Simulation summary

1. a-InGaZnO4, O atom (bonded to 3 In and 1 Ga at 1.99 to 2.35 Å), pristine, quenched model 7: LAK on r2SCAN geometries (remark: such values missed their lab check; a learned potential made the glass) quadrupole coupling C_Q of ¹⁷O 3.23 MHz
2. amorphous In-Ga-Zn-O (In:Ga:Zn = 2:1:2), O atom (bonded to 3 In and 1 Ga; 2.88 Å from the defect) at an O vacancy holding one H (charge +1; as H on metal; the missing O was bonded to 2 In, 1 Ga and 1 Zn; nearest metals Zn at 1.9 Å, In at 2.2 Å, Ga at 2.4 Å, In at 2.6 Å and Zn at 3.1 Å): r2SCAN (remark: such values missed their lab check; a learned potential made the glass) quadrupole coupling C_Q of ¹⁷O -1.11 MHz, field-gradient asymmetry η 0.32
3. amorphous In-Ga-Zn-O (In:Ga:Zn = 3:1:1), O atom (bonded to 2 In and 1 Ga; 3.40 Å from the defect) at an O vacancy holding one H (charge +1; as H on metal; the missing O was bonded to 2 In and 1 Zn; nearest metals In at 1.9 Å, In at 2.2 Å, Zn at 3.0 Å, Ga at 3.2 Å and In at 3.7 Å): r2SCAN (remark: such values missed their lab check; a learned potential made the glass; includes a lasting rearrangement of the glass) quadrupole coupling C_Q of ¹⁷O 4.65 MHz, field-gradient asymmetry η 0.88
4. amorphous In-Ga-Zn-O (In:Ga:Zn = 4:2:3), O atom (bonded to 2 In and 2 Zn; 3.31 Å from the defect) at interstitial H (charge -1; as a hydroxyl; nearest metals Zn at 2.4 Å, In at 2.6 Å, In at 2.6 Å, In at 3.0 Å and In at 3.0 Å): r2SCAN (remark: such values missed their lab check; a learned potential made the glass; it may ionize in a larger cell; metals trap two of the electrons, and in HSE06 such forms are almost never as stable as charge +1; includes a lasting rearrangement of the glass) quadrupole coupling C_Q of ¹⁷O -2.59 MHz, field-gradient asymmetry η 0.58
5. amorphous In-Ga-Zn-O (In:Ga:Zn = 5:1:6), O atom (bonded to 2 In and 2 Zn; to 2 In and 1 Zn without the defect; 3.62 Å from the defect) at an O vacancy holding one H (charge -1; as H on metal; the missing O was bonded to 1 In, 1 Ga and 2 Zn; nearest metals Zn at 2.0 Å, In at 2.1 Å, Zn at 2.3 Å, Ga at 2.4 Å and Zn at 2.9 Å): r2SCAN (remark: such values missed their lab check; a learned potential made the glass; it may ionize in a larger cell; metals trap two of the electrons, and in HSE06 such forms are almost never as stable as charge +1) quadrupole coupling C_Q of ¹⁷O -3.14 MHz, field-gradient asymmetry η 0.52
6. amorphous In-Ga-Zn oxide (In:Ga:Zn = 1:1:4), O atom (bonded to 1 In, 1 Ga and 2 Zn; 3.69 Å from the defect) at interstitial H (charge -1; as a hydroxyl; nearest metals Zn at 2.3 Å, In at 2.6 Å, Ga at 2.7 Å, In at 2.8 Å and Ga at 2.8 Å): HSE06 on r2SCAN geometries (remark: such values missed their lab check; a learned potential made the glass; it may ionize in a larger cell; metals trap two of the electrons, and in HSE06 such forms are almost never as stable as charge +1) quadrupole coupling C_Q of ¹⁷O -1.90 MHz
7. a-InZnO (In:Zn = 5:1), O atom (bonded to 3 In; 2.86 Å from the defect) at an O vacancy holding two H (charge 0; as two H on metals; the missing O was bonded to 3 In; nearest metals In at 2.0 Å, In at 2.1 Å, In at 2.3 Å, In at 2.8 Å and In at 3.3 Å): r2SCAN (remark: such values missed their lab check; a learned potential made the glass) quadrupole coupling C_Q of ¹⁷O 5.65 MHz, field-gradient asymmetry η 0.18
8. amorphous In-Ga-Zn-O (In:Ga:Zn = 3:1:2), O atom (bonded to 1 In and 2 Ga at 1.81 to 2.21 Å), pristine, quenched model 4: r2SCAN with semicore states (remark: such values missed their lab check; a learned potential made the glass) quadrupole coupling C_Q of ¹⁷O 5.06 MHz
9. amorphous Ga-Zn oxide (Ga:Zn = 1:5), O atom (bonded to 3 Zn; 3.08 Å from the defect) at interstitial H (charge -1; as H on metal; nearest metals Zn at 1.6 Å, Zn at 1.8 Å, Zn at 1.9 Å, Zn at 3.3 Å and Zn at 3.4 Å): LAK on r2SCAN geometries (remark: such values missed their lab check; a learned potential made the glass; usually not the lowest form at this charge) quadrupole coupling C_Q of ¹⁷O 4.17 MHz
10. amorphous In-Ga-Zn oxide (In:Ga:Zn = 1:4:1), O atom (bonded to 1 In and 2 Ga; 3.48 Å from the defect) at an O vacancy holding one H (charge +1; as H on metal; the missing O was bonded to 1 In and 2 Ga; nearest metals Ga at 1.9 Å, In at 2.5 Å, Ga at 2.9 Å, Ga at 2.9 Å and Ga at 3.3 Å): HSE06 on r2SCAN geometries (remark: such values missed their lab check; a learned potential made the glass) quadrupole coupling C_Q of ¹⁷O 3.92 MHz
11. amorphous In-Ga-Zn-O (In:Ga:Zn = 2:1:1), O atom (bonded to 1 In and 2 Ga at 1.86 to 2.08 Å), pristine, quenched model 5: HSE06 on r2SCAN geometries (remark: such values missed their lab check; a learned potential made the glass) quadrupole coupling C_Q of ¹⁷O 4.97 MHz
12. amorphous In-Zn oxide (In:Zn = 2:1), O atom (bonded to 3 In and 1 Zn; 3.63 Å from the defect) at interstitial H (charge +1; as a hydroxyl; nearest metals Zn at 2.3 Å, In at 2.6 Å, In at 2.7 Å, In at 2.8 Å and In at 2.8 Å): r2SCAN (remark: such values missed their lab check; a learned potential made the glass) quadrupole coupling C_Q of ¹⁷O 3.82 MHz, field-gradient asymmetry η 0.55
13. amorphous In-Ga-Zn-O (In:Ga:Zn = 1:3:6), O atom (bonded to 4 Zn; 3.22 Å from the defect) at an O vacancy (charge +2; the missing O was bonded to 2 Ga and 1 Zn; nearest metals Ga at 1.8 Å, Zn at 2.0 Å, Ga at 2.7 Å, Zn at 3.0 Å and Zn at 3.5 Å): LAK on r2SCAN geometries (remark: such values missed their lab check; a learned potential made the glass; includes a lasting rearrangement of the glass) quadrupole coupling C_Q of ¹⁷O 1.51 MHz
14. a-GaZnO (Ga:Zn = 1:2), O atom (bonded to 2 Ga and 1 Zn; 3.49 Å from the defect) at an O vacancy (charge +2; the missing O was bonded to 1 Ga and 2 Zn; nearest metals Zn at 2.1 Å, Ga at 2.5 Å, Zn at 2.5 Å, Ga at 2.6 Å and Ga at 3.7 Å): HSE06 on r2SCAN geometries (remark: such values missed their lab check; a learned potential made the glass) quadrupole coupling C_Q of ¹⁷O 4.82 MHz
15. amorphous In-Ga-Zn-O (In:Ga:Zn = 1:1:2), O atom (bonded to 1 In, 1 Ga and 2 Zn; 2.93 Å from the defect) at an O vacancy (charge 0; the missing O was bonded to 1 In, 1 Ga and 2 Zn; nearest metals Zn at 1.8 Å, Ga at 2.1 Å, In at 2.5 Å, Zn at 2.6 Å and Zn at 2.9 Å): LAK on r2SCAN geometries (remark: such values missed their lab check; a learned potential made the glass) quadrupole coupling C_Q of ¹⁷O -3.14 MHz
16. a-InZnO (In:Zn = 1:1), O atom (bonded to 2 In and 1 Zn at 2.04 to 2.11 Å), pristine, quenched model 3: r2SCAN (remark: such values missed their lab check; a learned potential made the glass) quadrupole coupling C_Q of ¹⁷O 3.65 MHz, field-gradient asymmetry η 0.72
17. a-Ga2O3, O atom (bonded to 3 Ga; 2.20 Å from the defect) at an O vacancy holding two H (charge +2; as one H on metal and a hydroxyl; the missing O was bonded to 4 Ga; nearest metals Ga at 1.8 Å, Ga at 2.1 Å, Ga at 2.2 Å, Ga at 2.4 Å and Ga at 3.3 Å): r2SCAN (remark: such values missed their lab check; a learned potential made the glass) quadrupole coupling C_Q of ¹⁷O 4.93 MHz, field-gradient asymmetry η 0.35
18. amorphous In-Ga-Zn-O (In:Ga:Zn = 1:3:2), O atom (bonded to 2 Ga and 1 Zn; 3.44 Å from the defect) at interstitial H (charge -1; as a hydroxyl; nearest metals Ga at 2.3 Å, Zn at 2.5 Å, Ga at 2.8 Å, Zn at 2.8 Å and Ga at 2.9 Å): r2SCAN (remark: such values missed their lab check; a learned potential made the glass; metals trap two of the electrons, and in HSE06 such forms are almost never as stable as charge +1) quadrupole coupling C_Q of ¹⁷O 5.59 MHz, field-gradient asymmetry η 0.21
19. a-GaZnO (Ga:Zn = 1:1), O atom (bonded to 3 Zn; 3.87 Å from the defect) at an O vacancy holding two H (charge 0; as two H on metals; the missing O was bonded to 2 Ga and 1 Zn; nearest metals Ga at 1.8 Å, Zn at 1.9 Å, Ga at 2.2 Å, Zn at 3.2 Å and Ga at 3.2 Å): LAK on r2SCAN geometries (remark: such values missed their lab check; a learned potential made the glass) quadrupole coupling C_Q of ¹⁷O 4.33 MHz
20. amorphous In-Ga-Zn-O (In:Ga:Zn = 4:1:1), O atom (bonded to 1 In, 2 Ga and 1 Zn; 3.39 Å from the defect) at an O vacancy holding one H (charge -1; as H on metal; the missing O was bonded to 3 In and 1 Zn; nearest metals Ga at 1.7 Å, In at 1.7 Å, In at 2.5 Å, In at 2.9 Å and Zn at 3.2 Å): HSE06 on r2SCAN geometries (remark: such values missed their lab check; a learned potential made the glass; metals trap two of the electrons, and in HSE06 such forms are almost never as stable as charge +1) quadrupole coupling C_Q of ¹⁷O 1.55 MHz
21. a-InGaO (In:Ga = 3:1), O atom (bonded to 3 In and 1 Ga at 1.91 to 2.20 Å), pristine, quenched model 3: r2SCAN (remark: such values missed their lab check; a learned potential made the glass; the sign means little, as η is near 1) quadrupole coupling C_Q of ¹⁷O 2.42 MHz, field-gradient asymmetry η 0.92
22. amorphous In-Ga-Zn oxide (In:Ga:Zn = 2:2:1), O atom (bonded to 2 In and 1 Zn at 1.89 to 2.17 Å), defect-free, quenched sample 6: r2SCAN with semicore states (remark: such values missed their lab check; a learned potential made the glass) quadrupole coupling C_Q of ¹⁷O 3.51 MHz
23. a-InZnO (In:Zn = 1:3), O atom (bonded to 3 In; to 4 In without the defect; 2.80 Å from the defect) at an O vacancy (charge +2; the missing O was bonded to 4 In; nearest metals In at 2.2 Å, In at 2.5 Å, In at 2.6 Å, In at 2.6 Å and Zn at 2.9 Å): LAK on r2SCAN geometries (remark: such values missed their lab check; a learned potential made the glass) quadrupole coupling C_Q of ¹⁷O -3.19 MHz
24. a-InGaO (In:Ga = 2:1), O atom (bonded to 4 In; 3.18 Å from the defect) at an O vacancy holding one H (charge -1; as H on metal; the missing O was bonded to 2 In and 1 Ga; nearest metals In at 1.4 Å, In at 1.9 Å, Ga at 2.2 Å, In at 3.4 Å and In at 3.4 Å): HSE06 on r2SCAN geometries (remark: such values missed their lab check; a learned potential made the glass; metals trap two of the electrons, and in HSE06 such forms are almost never as stable as charge +1) quadrupole coupling C_Q of ¹⁷O 1.93 MHz